{"compound": "gaseous Si(NH2)", "system": "name: amidosilicon", "method": "ωB97M-V//ωB97X-D3(BJ)", "2S+1 (ground state)": 2}
{"compound": "gas-phase reaction IrF3 + SiH4 → IrHF2 + SiH3F", "method": "CCSD(T)//PBE0-D3(BJ)", "remark": "not checked against measurements; the program warned about an electronic state", "298 K reaction enthalpy [kJ mol⁻¹]": -232.6}